{"compound": "ordered In0.75Ga0.25Se0.5S0.5", "space_group": "Cm", "system": "Bi_{Se} defect (next to 1 Ga and 2 In), 1 of 6 replaced", "method": "r²SCAN+D3(BJ)", "M_tot per cell [μB]": 1, "largest on-site spin moment [μB]": 0.270}
{"compound": "Fr5AgSb2", "space_group": "R-3m", "system": "Sn substituting for Sb, 1 in 8", "method": "mTASK", "M_tot per cell [μB]": 1, "largest on-site spin moment [μB]": 0.265}